Calculated properties

copper pyrovanadate (010) [Fdd2], 15.2 Å thin film | DFT (r2SCAN) (remark: not the ground state) | specific surface energy 0.52 J/m^2
V7Ni [I4/mmm], Cu on the Ni site, 1/4 substitution | DFT (r2SCAN) | density of states N(E) averaged over approximately E_F ± 0.4 eV 1.095 states/eV per atom
MgSc3In2, (10-10) film, about 9 Å thick ({211} on the underlying cubic axes) | DFT (PBEsol) | unit cell dimension a 4.963 Å | b 12.19 Å | average nearest-neighbor distance 2.985 Å | thickness d from the bottommost to the topmost atom 7.148 Å
Ga3P2Sb [Cm] | DFT (PBEsol) | formation energy from the elements -0.24 eV per atom
Ba4O3 [P-43m], Cs on the Ba site, 1/16 substitution | DFT (r2SCAN) (remark: doubtful: the moment doesn't fit the electron count, so bands are partly filled on this k-mesh) | net spin magnetic moment per cell 0.852 μ_B | largest atomic spin magnetic moment 0.026 μ_B
Hf2PdAu3 [P4mm] | HISS | density of states N(E) averaged over approximately E_F ± 0.2 eV 0.169 states/eV per atom
MnFe2PtNi2 (110) [P4mm], 3.7 Å thin film | HISS (remark: not the ground state) | work function φ 4.35 eV
La4Al3GaO12 [P-1] | MACE-MPA-0 (machine-learned potential) | average volume per atom 11.4 A^3/atom
ScAl2B6 [P6/mmm], neutral B vacancy, 54-atom cell, from the pure elements | DFT (PBEsol) | energy of formation 2.59 eV
Hf7NbRh2Zn2 [Cm], close dopant pair | hybrid DFT (HSE06) (remark: doubtful: it includes the strain energy of another functional's geometry) | defect pairing energy (negative when pairing is favourable) -0.140 eV
Ca2PbBr6, Se substituting for Br (next to 1 Ca and 2 Pb) in a sheet, 1 in 18 | DFT (r2SCAN) | ΔE_sub 2.49 eV
Zr6CoRu3Sn6 [P-6] | PET-OMat-S (machine-learned potential) | formation energy from the elements -0.50 eV per atom
MoVS2Se2 [P-6m2], Sb substituting for Mo, 1 in 4 | DFT-LDA (remark: doubtful) | net spin magnetic moment per cell 2.032 μ_B
Sc4InGeC2 [P-6m2], neutral Sc-on-Ge antisite, 32-atom cell, from the pure elements | MS-B86bl (remark: doubtful: it includes the strain energy of another functional's geometry) | energy of formation 1.91 eV
VMo3Ge8 [Immm] | DFT (PBEsol) | density of states N(E) averaged over approximately E_F ± 0.4 eV 0.341 states/eV per atom | energy relative to the composition-weighted average of MoGe2 and VGe2 in their I4/mmm forms -0.658 meV per atom
TaTi3Si2Ge2 [Pmm2], Zr substituting for Ta, 1 in 4 | rev-vdW-DF2 | density of states N(E) averaged over approximately E_F ± 0.4 eV 0.578 states/eV per atom
pyrite-type palladium pernitride, Be on the Pd site, 1/8 substitution | LAK (remark: doubtful: it includes the strain energy of another functional's geometry) | ΔE_sub 0.86 eV
Rb2CaZn2S4 [C2/m], neutral S vacancy (3-fold site), 36-atom host supercell, chemical potentials taken from the elemental phases | DFT-LDA (remark: doubtful: it includes the strain energy of another functional's geometry) | energy of formation 3.93 eV
CaYAgS3 [P2_1/m], neutral Ag vacancy, 24-atom host supercell, chemical potentials taken from the elemental phases | PET-MAD-S 1.6+D3(BJ) (machine-learned potential) | energy of formation 0.32 eV
CsMnF4 [P4/n], neutral F vacancy (3-fold site), 24-atom cell | PBEsol+DMFT | largest paramagnetic-state d-shell local moment at long times 4.898 μ_B | maximum equal-time d-shell moment 4.908 μ_B
Hf2ZrRu3Ge2Si [Amm2] | r2SCAN+SOC | average volume per atom 16.0 A^3/atom
Mo2SSe2Te, Sb on the Te site in a sheet, doped with 25% antimony | TASK (remark: doubtful) | electron affinity (EA) 5.01 eV
Ba9Ga4 [I4/m], (101) surface, 10.4 Å film | optB88-vdW | density of states N(E) averaged over approximately E_F ± 0.2 eV 1.003 states/eV per atom
Ba2Mg6Ge3 [P31m], neutral Mg vacancy (10-fold site), 33-atom supercell | optB88-vdW | density of states N(E) averaged over approximately E_F ± 0.4 eV 0.366 states/eV per atom
ZrTiGeSi3 [C2221], neutral Si vacancy (10-fold site), 36-atom cell | r2SCAN+rVV10 | density of states N(E) averaged over approximately E_F ± 0.4 eV 0.399 states/eV per atom
antimony trisulfide [P2_1/m], freestanding sheet, number of layers: 1 | r2SCAN+D3(BJ) | CBM effective mass 0.17 m0
SnSi4CGe4 [P1] | DFT (r2SCAN) | average volume per atom 19.7 A^3/atom
Au6Ag2Zn3 (100) [C2/m], 9.2 Å thin film | hybrid DFT (HSE06) | work function φ 4.50 eV
TaVMo2O11 [R3m], freestanding sheet, number of layers: 1 | HSE06+D3 | cleavage energy 0.45 J/m^2
La4In2O [I4/mmm], neutral O vacancy, 35-atom supercell | DFT (PBEsol) | density of states N(E) averaged over approximately E_F ± 0.4 eV 1.023 states/eV per atom
cubic strontium stannate [Pm-3m] | hybrid DFT (HSE06) | calculated VBM–CBM gap 3.16 eV [experiment: SrSnO3 (orthorhombic, Pnma): optical gap = 3.88 eV (powder, UV-Vis reflectance)]
Ni2AgSi (110) [P4/mmm], 7.7 Å thin film | DFT (r2SCAN) | density of states N(E) averaged over approximately E_F ± 0.2 eV 0.431 states/eV per atom